Computed values

Crystal, Symmetry, Case, Method, Result
ScAl, Pm-3m, "vacancy-assisted cadmium migration, on Sc's site, paired with a vacancy of Sc", r2SCAN, "QB(Cd, TS) from Bader charge analysis -0.59 e; local magnetic moment on Cd in the transition state 0 μB; transition-state relaxation volume -1.0 Å3; closest Cd-Al contact in the saddle-point configuration 2.80 angstrom; closest Cd-Sc contact in the saddle-point configuration 3.00 angstrom"
titanium silicon carbide, P6_3/mmc, "vacancy-assisted cadmium migration, on Si's site, paired with a vacancy of Si", r2SCAN, "QB(Cd, TS) from Bader charge analysis -0.89 e; local magnetic moment on Cd in the transition state 0 μB; transition-state relaxation volume 9.0 Å3; closest Cd-Si contact in the saddle-point configuration 2.53 angstrom; closest Cd-Ti contact in the saddle-point configuration 2.56 angstrom; closest Cd-C contact in the saddle-point configuration 3.25 angstrom"
zinc-blende cadmium telluride, -, "nearest-neighbor H_i–P_Te pair, charge 0", r2SCAN, average Bader charge of 3 Cd atoms 2.8 Å from the defect center 0.61 e; q_Bader(Cd) for one atom 3.1 Å from the defect center 0.59 e; average Bader charge of 3 Te atoms 4.4 Å from the defect center -0.59 e; average Bader charge of 4 Te atoms 4.6 Å from the defect center -0.60 e; average Bader charge of 3 Te atoms 4.9 Å from the defect center -0.60 e
zinc-blende InP, F-43m, "Cd on In's site next to Si on In's site, charge 0, atom: Cd with 4 P at 2.54 to 2.61 Å, part of the defect", r2SCAN, ground-state q_Bader(Cd) 0.61 e